{"compound": "Li4HfS4", "space_group": "C2/m", "method": "r2SCAN meta-GGA", "electron DOS mass mde [m_e]": 2.2, "effective density of states in the conduction band at 300 K [per cm³]": 8.3e+19, "CB1–CB2 separation [eV]": 1.57, "hole mass [m_e]": 0.68, "density of states effective mass of holes [m_e]": 1.1, "effective density of states in the valence band at 300 K [per cm³]": 2.9e+19}
{"compound": "Au4 Ga2 Sc3", "space_group": "C2/m", "method": "r2SCAN meta-GGA", "spectral width of the hyperbolic regime [eV]": 0.00, "average interband ε₂ between 800 and 2500 nm": 33}
{"compound": "Br4 Cl2 In2 Zr1", "space_group": "C2/m", "method": "r2SCAN+rVV10", "m* of holes at 19° from the c-axis [m_e]": 0.50, "hole effective mass at 19 degrees from the direction perpendicular to the bc plane [m_e]": 0.56, "effective mass of holes in the b direction [m_e]": 2.4}
{"compound": "Li2 Pm1 Tb1 Te4", "space_group": "P2/m", "method": "r2SCAN+rVV10", "electron occupation of the 5d subshell per promethium atom": 1.9, "electron occupation of the 5d subshell per terbium atom": 1.9, "electron occupation of the 5s subshell per tellurium atom": 1.7, "VBM-referenced center of mass of the occupied Te 5s partial DOS [eV]": -10.41, "electron occupation of the 5p subshell per tellurium atom": 4.8, "VBM-referenced center of mass of the occupied Te 5p partial DOS [eV]": -2.00}
{"compound": "B2 Ce1 O6 Rb3", "space_group": "P3̄m1", "method": "r2SCAN+U", "ΔE to next VB (same spin) [eV]": 2.06, "absolute energy difference between the majority- and minority-spin VBMs [eV]": 2.09}
{"compound": "B5 Co1 Nd1 O10", "space_group": "P2₁/c", "method": "r2SCAN+U shifted to the HSE06 gap", "remark": "4f levels left out", "direct absorption onset at α = 1 μm⁻¹ [eV]": 5.55, "theoretical absorption threshold measured from the band-gap energy [eV]": 0.49, "direct absorption onset at α = 10 μm⁻¹ [eV]": 7.74, "linear absorption coefficient (direct transitions, 589 nm) [per μm]": 0.00, "ideal solar cell efficiency for a 0.5 μm thick absorber with direct absorption only [%]": 0.0}
{"compound": "C₁₀H₄Cl₈N₂Zn", "space_group": "P4₂nm", "method": "r2SCAN+rVV10", "electron occupation of the 1s subshell per hydrogen atom": 0.7, "VBM-referenced center of mass of the occupied H 1s partial DOS [eV]": -5.80, "electron occupation of the 3p subshell per chlorine atom": 5.2, "VBM-referenced center of mass of the occupied Cl 3p partial DOS [eV]": -2.29}
{"compound": "Ta6C3N", "space_group": "R3", "method": "r2SCAN meta-GGA", "electric field gradient Vzz at N [×10²¹ V/m²]": 0.00}
{"compound": "TlV5S8", "space_group": "Cm", "method": "r2SCAN meta-GGA", "electron effective mass along a direction 19° from the reciprocal axis c* [m_e]": 3.6, "effective mass of electrons at an angle of 19° to the crystallographic a axis [m_e]": 5.7, "electron m* (∥ b) [m_e]": 13}
{"compound": "Rb1 S3", "space_group": "P1̄", "method": "r2SCAN+rVV10", "nearest-neighbour S–S distance [Å]": 1.97, "shortest Rb–S distance [Å]": 3.40}
{"compound": "Au1 Cs1 Np1 Te3", "space_group": "Cmcm", "method": "r2SCAN+rVV10", "ΔE to next VB (same spin) [eV]": 0.03}
{"compound": "Ag1 Bi2 S3 Te1", "space_group": "R3̄m", "method": "r2SCAN+rVV10", "centroid of the occupied Te 5s PDOS (EF = 0) [eV]": -10.56, "electron occupation of the 5p subshell per tellurium atom": 4.3, "centroid of the occupied Te 5p PDOS (EF = 0) [eV]": -1.94, "electron occupation of the 3p subshell per sulfur atom": 4.7, "centroid of the occupied S 3p PDOS (EF = 0) [eV]": -2.53}
{"compound": "Ce1 Eu2 O6 Ta1", "space_group": "P2₁/c", "method": "r2SCAN+U", "electron occupation of the 5d subshell per cerium atom": 1.2, "VBM-referenced center of mass of the occupied Ce 5d partial DOS [eV]": -5.90, "electron occupation of the 4f subshell per cerium atom": 1.2, "VBM-referenced center of mass of the occupied Ce 4f partial DOS [eV]": -1.11, "electron occupation of the 5d subshell per europium atom": 0.8, "VBM-referenced center of mass of the occupied Eu 5d partial DOS [eV]": -5.64}
{"compound": "Na1 Rh1 Se2", "space_group": "P3̄m1", "method": "r2SCAN meta-GGA", "C11 [GPa]": 132, "C12 [GPa]": 46.2, "C13 [GPa]": 35.9, "C33 [GPa]": 78.1, "C44 [GPa]": 28.1, "C14 [GPa]": -1.0}
{"compound": "Se4 Sn4 Te1", "space_group": "I4/m", "method": "r2SCAN+rVV10", "volume-normalized absorption cross section of a small nanosphere in water (400–700 nm) [μm²/μm³]": 10, "volume-normalized absorption cross section of a small nanosphere in water (700–1350 nm) [μm²/μm³]": 7.9}
{"compound": "Bi2 Mo1 Sc6", "space_group": "P6̄2m", "method": "r2SCAN meta-GGA", "interband contribution to ε2 at 3 eV": 16, "interband contribution to ε2 at 5 eV": 9.1}
{"compound": "F1 Mn1 P1", "space_group": "P1̄", "method": "r2SCAN meta-GGA", "average volume per atom [Å3/atom]": 16.0}
{"compound": "CaCuSn2", "space_group": "Cmcm", "method": "r2SCAN meta-GGA", "CIELAB lightness L*": 78, "a* value": 3, "CIE b*": -6, "C*": 6}
{"compound": "Al1 Ba5 Ir2 O11", "space_group": "Pnma", "method": "r2SCAN meta-GGA", "Bader partial charge averaged over Ba sites [e]": 1.59, "Bader partial charge averaged over Al sites [e]": 2.54, "Bader partial charge averaged over Ir sites [e]": 1.78, "Bader partial charge averaged over O sites [e]": -1.28}
{"compound": "H6 K5 Na1", "space_group": "C2/m", "method": "r2SCAN meta-GGA", "shortest Na–H distance [Å]": 2.58, "shortest K–H distance [Å]": 2.74}
{"compound": "CaSn2Se4", "space_group": "Cmcm", "method": "r2SCAN+rVV10", "formation energy [eV per atom]": -0.91}
{"compound": "Y3Ni2Ru", "space_group": "P4/mmm", "method": "r2SCAN meta-GGA", "bare conduction-electron plasma energy Ep [eV]": 4.44, "lowest principal unscreened plasma frequency [eV]": 3.95, "first (lowest) plasmon energy [eV]": 10.59, "Q_LSP (−ε′/ε″) at 633 nm": 0.31, "solar energy absorption of an opaque layer [%]": 41, "light transmittance τv of a 10 nm layer [%]": 35}
{"compound": "Ti6Al2O", "space_group": "Fm-3m", "method": "r2SCAN meta-GGA", "interband contribution to ε2 at 0.5 eV": 89, "interband contribution to ε2 at 0.75 eV": 66, "interband contribution to ε2 at 1 eV": 55, "interband contribution to ε2 at 1.25 eV": 26, "interband contribution to ε2 at 1.5 eV": 25, "interband contribution to ε2 at 2 eV": 16}
{"compound": "K2Y2US6", "space_group": "C2/m", "method": "r2SCAN+rVV10", "electron DOS mass mde [m_e]": 14, "effective density of states in the conduction band at 300 K [per cm³]": 1.3e+21, "energy distance to the next-lowest conduction band with the same spin orientation [eV]": 0.19, "density of states effective mass of holes [m_e]": 23, "effective density of states in the valence band at 300 K [per cm³]": 2.8e+21, "ΔE to next VB (same spin) [eV]": 0.01}